Simulation summary

crystal & symmetry & system & theory & remark & result & experiment \\
\hline
SnSi4C5 & P3m1 & - & PBE & - & hole effective mass (harmonic mean over directions) 0.603 m₀; shear modulus (VRH average) 149.6 GPa; E_Hill 354.9 GPa; C11 406.7 GPa; C12 92.22 GPa & - \\
BiSbTe3 & - & isolated sheet, -1.5% in-plane biaxial strain & HSE06@PBE & - & calculated minimum direct band gap 1.389 eV & - \\
LiFeF3 (lithium iron fluoride) & Cmc21 & +1.2% (001) biaxial strain & PBEsol & - & largest single-site spin moment (m_max) 3.503 μ_B & - \\
TiW2NbS8 (titanium tungsten niobium sulfide) & P3m1 & (0001)-plane biaxial strain: +2%, cell clamped out of plane & PBE & - & density of electronic states g(E) within roughly 0.4 eV on either side of the Fermi level 0.306 states/eV per atom & - \\
Ru-Co-Sn compound RuCoSn2 & P21 & - & PBE & - & d_min(Ru–first shell) 2.650 angstrom; longest center-to-vertex distance in the Ru coordination polyhedron 3.211 angstrom & - \\
rock salt LiCl & Fm-3m & - & PET-OMAD-S (machine-learned potential) & - & formation enthalpy -1.87 eV/atom & formation enthalpy = -405.7 kJ/mol (298 K) \\
Fe-Co-Mn compound FeCo2Mn2 & I4/mmm & - & PBE & - & density of electronic states g(E) within roughly 0.2 eV on either side of the Fermi level 1.433 states/eV per atom; spin polarization near EF 10.68 %; largest single-site spin moment (m_max) 2.367 μ_B & - \\
Ga2InP2Sb & P3m1 & - & r2SCAN & - & B0 64 GPa & - \\
YV2F11 (yttrium vanadium fluoride) & I4/mcm & - & r2SCAN & - & total magnetic moment per atom 0.14 Bohr magnetons per atom & - \\
PtO8ICl & R3 & - & r2SCAN+rVV10 & - & V/N 14.3 A^3/atom & - \\
Cd2HgS2Se & P3m1 & +0.8% (0001) biaxial strain & PBEsol & doubtful: the gap is so narrow that the bands may be crossed or inverted & calculated minimum direct band gap 0.089 eV & - \\
NiAs-type TiS & - & uniaxial ε_[0001] = +1.6%, ε⊥ = 0 & PBEsol & - & density of electronic states g(E) within roughly 0.2 eV on either side of the Fermi level 0.526 states/eV per atom; ΔE vs. the undeformed cell 2.802 meV atom⁻¹; axial stress under uniaxial loading (tensile positive) 5.102 GPa & - \\
LaMnZn2 & P4/mmm & - & r2SCAN & - & total magnetic moment per atom 0.89 Bohr magnetons per atom & - \\
W-Mo-Ru-Rh compound W2Mo2Ru3Rh & Pm & -2.4% [100] uniaxial strain & PET-OMat-S (machine-learned potential) & - & ΔE vs. the undeformed cell 6.325 meV atom⁻¹; axial stress under uniaxial loading (tensile positive) -5.703 GPa & - \\
WVSeTe3 & P3m1 & - & LDA & - & density of electronic states g(E) within roughly 0.2 eV on either side of the Fermi level 0.417 states/eV per atom; spin polarization near EF -29.67 %; largest single-site spin moment (m_max) 0.614 μ_B & - \\
HfWCN & P3m1 & - & PET-OMAD-S (machine-learned potential) & - & formation enthalpy -0.73 eV/atom & - \\